- a free-standing (111) film of 6 cation layers cut from polar orthorhombic (Pca21) ZrO2, polar axis c, with 1 × (OH⁻ added on the positive face and H⁺ added on the negative face), doped with 2 Gd for Zr and 1 O vacancy per 46 Å² cell, dopants in the outermost cation layer at the polarization's negative face: r2SCAN+rVV10 (remark: this method missed its lab check; includes a lasting rearrangement of the host; the doped film is only metastable with the dopants in the middle) E_seg vs. mid-film position (negative = favourable) -0.667 eV per Gd
- freestanding HfO2 membrane with (111) faces and 6 cation layers, derived from the polar oIII polymorph (Pca2_1), P ∥ c, 1 OH⁻ (positive face) and 1 H⁺ (negative face) per 45 Å² cell, with 2 Gd in place of Hf and 1 missing O, dopants in the +P face's outermost cation layer: r2SCAN on r2SCAN+rVV10 geometries (remark: the same calculation in r2SCAN+rVV10 missed its lab check; includes a lasting rearrangement of the host; the doped film is only metastable with the dopants in the middle) E_seg vs. mid-film position (negative = favourable) -1.268 eV per Gd